Crystal; Symmetry; Method; Remark; Result
CaMn(SO4)2; P-3m1; r2SCAN+U; -; "gap slope with pressure -35.9 meV/GPa; calculated gap slope with log volume 2.81 eV; calculated least direct gap slope with log volume 2.95 eV; log moment slope with log volume 0.02; hydrostatic bulk modulus 78.3 GPa"
rhombohedral RbTmS2; R-3m; r2SCAN+rVV10; 4f levels left out; "gap slope with pressure -46.5 meV/GPa; calculated gap slope with log volume 2.39 eV; hydrostatic bulk modulus 51.4 GPa"
henmilite (Ca2Cu[B(OH)4]2(OH)4); P-1; r2SCAN meta-GGA; -; "gap slope with pressure -5.9 meV/GPa; calculated gap slope with log volume 0.25 eV; calculated least direct gap slope with log volume 0.15 eV; hydrostatic bulk modulus 42.1 GPa"
trigonal LaSnSbO6; P312; r2SCAN meta-GGA; -; "gap slope with pressure 44.2 meV/GPa; calculated gap slope with log volume -5.95 eV; calculated least direct gap slope with log volume -5.37 eV; hydrostatic bulk modulus 135 GPa"